Simulation summary

- Nb$_3$Pt(110) (Pm-3n)/TiO$_2$(101) (I4$_1$/amd) junction: r2SCAN+rVV10 shortest distance across the interface 2.01 Å, interface dipole potential -0.997 eV